Computed values

G0W0@ωB97X-D3(BJ)//ωB97X-D3(BJ) run on gaseous CFCl2Br, name: bromodichlorofluoromethane finished: binding energy of occupied level 1 (counted from the highest, with levels of like energy grouped) = 11.3 eV, binding energy of occupied level 2 (counted from the highest, with levels of like energy grouped) = 12.2 eV, binding energy of occupied level 3 (counted from the highest, with levels of like energy grouped) = 12.5 eV, binding energy of occupied level 4 (counted from the highest, with levels of like energy grouped) = 12.8 eV, binding energy of occupied level 5 (counted from the highest, with levels of like energy grouped) = 13.3 eV, binding energy of occupied level 6 (counted from the highest, with levels of like energy grouped) = 14.8 eV
PBEsol on rescaled r²SCAN geometries run on orthorhombic HfSi₂ (hafnium disilicide) (space group #63), freestanding 1.7 nm thick membrane with (010) surface orientation, made, atomic layers: 11, termination: Si on Hf (both surfaces), as-cut outer layer spacing: 2.10 Å (remark: not checked against measurements) finished: excess energy over the bulk crystal (0 K, surplus atoms referred to diamond Si) = 0.208 eV/atom, excess energy per nominal surface area (0 K, surplus atoms referred to diamond Si) = 1.77 J/m²
DFT-HSE06 run on m-zirconia, H–La defect pair (Hᵢ–La_Zr), ground-state structure at each charge state q (remark: not checked against measurements) finished: lowest principal value of the elastic dipole (positive if it expands the crystal) (charge -2, Fermi level at the valence band top) = 12.7 eV, middle principal value of the elastic dipole (positive if it expands the crystal) (charge -2, Fermi level at the valence band top) = 17.4 eV, highest principal value of the elastic dipole (positive if it expands the crystal) (charge -2, Fermi level at the valence band top) = 25.5 eV
RPBE//r²SCAN+rVV10 run on fluorine-terminated m-ZrO₂(1̄11) with a F surface density of 18.0 nm⁻², reaction Zr(tfac)3* + F* + Htfac(g) → Zr(tfac)4* + HF(g) (tfac = trifluoroacetylacetonate) at a top Zr atom (originally bonded to 6 F; already out on the surface, 6.4 Å from its lattice site), with surface reconstruction, 1.33 nm² surface cell (remark: not checked against measurements; a state may be metastable; crowded by its periodic images; includes a rearrangement of the surface; the surface has many rebuilt forms, and lower ones may exist; the surface is metastable, as it has a lower form) finished: reaction energy of the ligand's uptake = 1.77 eV
DFT (LDA) run on La,H-codoped polar orthorhombic HfO₂ (Pca2₁) with La on 6.25% of cation sites and H on 3.12% of anion sites, zero stress, single Hf₃₀La₂O₆₂H₂ SQS cell, homogeneous polarization switching with polar and spacer layers interchanged (remark: not checked against measurements) finished: energy of the reversed state relative to the start, with the dopants left in place = 36.2 meV per formula unit, spontaneous polarization (half the charge switched along c) = 53.0 μC/cm²
RPBE run on Mo (molybdenum) (space group #229), ordered substitutional alloy with Ge occupying 1/16 of the Mo sites, neutral Mo₁₅Ge supercell, space group Pm-3m, uniaxial tension along [100], transverse stresses relaxed (remark: not checked against measurements; earlier instabilities weren't tested) finished: ideal tensile strength (first peak of the true stress) = 22.1 GPa, engineering tensile strain at the peak stress = 12.5 %, change in the ideal tensile strength from the pure host's = -19.4 %
rev-vdW-DF2 with HSE06 band edges run on cubic ordered Ga₀.₈₇₅Al₀.₁₂₅As (space group #216), Hf substituting for Al, ordered alloy, chemical potentials referenced to the elemental phases (remark: not checked against measurements) finished: formation energy with Fermi level in mid gap = 1.17 eV, most stable charge with Fermi level in mid gap = 1 e
DFT-HSE06 run on zinc-blende gallium arsenide (space group #216), vacancy–Te defect pair (Vac_Ga–Te_As), charge 0, spin 1, about C3v symmetry, nucleus: As with 3 Ga at 2.44 to 2.46 Å, with the most spin, mean of 3 alike (remark: the ground state is unsure; probably depends on the cell's size; the isotropic part lacks core polarization; in a test radical the isotropic part was over 25% off the all-electron value) finished: principal ⁷⁵As hyperfine value (smallest in size) = 122 MHz, principal ⁷⁵As hyperfine value (middle in size) = 126 MHz, principal ⁷⁵As hyperfine value (largest in size) = 302 MHz
RPBE//rev-vdW-DF2 run on HCOOH* dissociation into CHOH* + O* on the Ru(101̄5) surface at an acac coverage of 1.8 nm⁻², 1.69 nm² cell, acac: acetylacetonate (remark: not checked against measurements) finished: reaction energy (each species adsorbed separately) = -0.90 eV
DFT-HSE06 run on HfSiO4 (space group I41/amd), N on O's site next to Y on Hf's site, in its lowest form at each charge (remark: not checked against measurements) finished: relaxation volume (charge 0) = 11.4 Å³
DFT-r2SCAN run on near-interface O vacancy holding 2 H atoms at SiO₂ on (112̄0)-oriented 4H-SiC, 0.6 Å into the a-SiO₂ from interface 1 (remark: one site in one model; the passivant doesn't stay bonded at the defect; the defect moves or rebonds away from this site; not checked against measurements) finished: binding energy (positive if bound) relative to 2 separate atoms of interstitial H 2.1 Å into the amorphous SiO2 (Fermi level at the VBM of 4H-SiC) = 1.25 eV
DFT-r2SCAN run on Ga₂O₃ in the amorphous phase, O atom (bonded to 3 Ga; 3.61 Å from the defect) at an O vacancy holding one H (charge +1; as H on metal; the missing O was bonded to 3 Ga; nearest metals Ga at 1.8 Å, Ga at 2.2 Å, Ga at 2.3 Å, Ga at 3.1 Å and Ga at 3.6 Å) (remark: such values missed their lab check; a learned potential made the glass) finished: quadrupole coupling C_Q of ¹⁷O = 4.83 MHz, field-gradient asymmetry η = 0.56
r²SCAN on r²SCAN+rVV10 geometries run on a free-standing (-101) film of 8 cation layers cut from monoclinic (P21/c) HfO2, with 3 NH3 taken up on each face per 35 Å² cell (remark: not checked against measurements; some molecules are loosely bound and turn easily; sensitive to the arrangement of H) finished: magnitude of the difference between its faces' vacuum levels = 0.01 eV
r²SCAN with a full core hole run on a-InGaZnO (In:Ga:Zn = 1:4:1), O atom (of a hydroxyl; neighbours Zn at 2.01 Å (which has 4 O), Ga at 2.01 Å (5 O); H at 0.966 Å; 0.97 Å from the defect) at interstitial H (charge +1; as a hydroxyl; nearest metals Ga at 2.4 Å, Ga at 2.4 Å, Zn at 2.4 Å, Ga at 2.8 Å and Zn at 3.1 Å), broadened by 1 eV, energy scale aligned to the experimental peak of ZnO (remark: not checked against measurements; a learned potential made the glass) finished: peak cross-section of the O K-edge absorption (1st of 3 peaks) = 1.73 Mb, peak cross-section of the O K-edge absorption (2nd of 3 peaks) = 0.63 Mb, peak cross-section of the O K-edge absorption (3rd of 3 peaks) = 0.71 Mb
PBEsol ΔSCF on r²SCAN geometries run on cubic C (carbon) (space group #227), S–S defect pair (S_C–S_C), charge +2, atom: C with 3 C at 1.52 to 1.54 Å and 1 S at 1.68 Å, 1.7 Å from the defect (remark: such values missed their lab check; one k-point can split like atoms by about 0.3 eV) finished: core-level C 1s binding-energy shift (relative to the perfect crystal) = 2.43 eV
rev-vdW-DF2 run on clean MgO(100) surface, ordered monolayer of the sulfonic acid C18H38O3S (R-SO3H → RSO3* + H*, R = octadecyl, H* on a surface anion), 3.25 molecules/nm², 2 per cell (remark: this kind of calculation missed its lab check; such tilts were far too large) finished: mean tilt of the tails from the surface normal = 55 degrees
HSE06 on r²SCAN geometries run on Ga-Zn-O in the amorphous phase (Ga:Zn at. ratio 1:2), H atom (of a hydroxyl; nearest O at 0.973 and 2.35 Å; its O has Ga at 1.94 Å (which has 5 O), Ga at 2.03 Å (6 O), Zn at 2.10 Å (4 O)) at interstitial H (charge +1; as a hydroxyl; nearest metals Ga at 2.5 Å, Zn at 2.6 Å, Zn at 2.7 Å, Ga at 2.8 Å and Zn at 3.0 Å) (remark: such values missed their lab check, which had only other elements; a learned potential made the glass; includes a lasting rearrangement of the glass) finished: quadrupole coupling C_Q of ²H = 0.275 MHz, field-gradient asymmetry η = 0.05
ωB97X-D3(BJ) run on transition state of the gas-phase abstraction CuI + SiCl3 → Cu + SiCl3I, doublet pathway finished: magnitude of the imaginary frequency = 89 cm-1, Cu-Si distance (additional bond between the two reactants) = 2.53 Å, Cu-Si Mayer bond order (additional bond between the two reactants) = 0.37, total Hirshfeld charge on the first reactant's atoms = 0.07 e, net spin population on the first reactant's atoms = 0.80
r²SCAN+rVV10 run on amorphous SnO2, one triplet O2 molecule, at one cell's bottleneck, in a ring of 5 Sn and 5 O atoms, centred 1.43 Å from the nearest atom of the undisturbed glass, closest contact O to O 2.15 Å (remark: a learned potential made the glass; the search can miss sites where the gas takes an electron or reacts) finished: length of the hop over the barrier = 2.6 Å, largest net move of an atom of the glass in the hop over the barrier = 1.0 Å, barrier of that single hop from its shallower side (at coarser settings) = 0.03 eV, barrier of that single hop from its deeper side (at coarser settings) = 1.73 eV
DD-PBE0 on HSE06 geometries run on diamond cubic Si (space group Fd-3m), Au on Si's site next to interstitial Mn, charge -1, spin 5/2, about C3v symmetry, nucleus: Si with 4 Si at 2.36 Å, 4.51 Å from the atom with the most spin, mean of 3 alike (remark: sensitive to the k-mesh) finished: net spin on the atom (in its Voronoi cell) = 0.007 electrons
DFT-r2SCAN run on Si-terminated fluorite CoSi2(111) / 4 atomic planes of hcp Ti(0001) / Si-terminated fluorite CoSi2(111) junction, stacking sequence from the bottom, 7:12:7 surface-cell match, coherency strain at most 1.5%, relative azimuthal rotation of close-packed rows between neighbours 11° then 11°, untwinned leads of identical orientation (remark: an idealized interface; a layer is distorted or partly rebuilt) finished: interlayer spacing (between the lower CoSi2 and the Ti) = 1.90 Å, shortest Si-Ti distance (between the lower CoSi2 and the Ti) = 2.51 Å, shortest Co-Ti distance (between the lower CoSi2 and the Ti) = 2.68 Å
RPBE//rev-vdW-DF2 run on Rh(CH₂CHCH₂)₃(ads) → Rh(CH₂CHCH₂)₂(CH₂CHCH)(ads) + H(ads) on Rh(111) at an O precoverage of 10.2 nm⁻², A = 1.57 nm² (remark: the clean surface was searched harder than the layer; it binds differently on the clean surface) finished: energy of the transition state less that on the clean surface, both relative to the gas = 0.17 eV
ωB97M-V//ωB97X-D3(BJ) run on the reactant complex of the gas-phase protolysis SiBr2(NH2)2 + NH3 → SiBr(NH2)3 + HBr, singlet (remark: not checked against measurements) finished: enthalpy at 298 K relative to the separated reactants = -25.2 kJ/mol
PBEsol on rescaled r²SCAN geometries run on PtAl2 (space group Fm-3m), N trapped at a vacancy of Pt, N next to 4 Al (remark: not checked against measurements; the lowest interstitial has a host atom off its site, which may take a high barrier to reach; in the undisturbed crystal it would dissolve less, bind to vacancies much more strongly and perhaps move faster) finished: binding energy of interstitial N to the vacancy (positive if they attract, without zero-point energy) = 1.58 eV, binding energy of interstitial N to the vacancy (positive if they attract, with zero-point energy from r2SCAN) = 1.59 eV